Q: What does DFT (r2SCAN) give for Fe6Ga [C2/m, No. 12]?
A: The density of electronic states g(E) within roughly 0.4 eV on either side of the Fermi level is 0.560 states/eV per atom, the near-E_F spin polarization is -40.14 % and the largest atomic spin magnetic moment is 2.712 Bohr magnetons.